Crystal, Symmetry, Method, Theoretical band gap [eV]
Ni₅SiAs, P4/mmm, HSE06, 0.00
Nb5Ru3, P4/mmm, r2SCAN+SOC, 0.00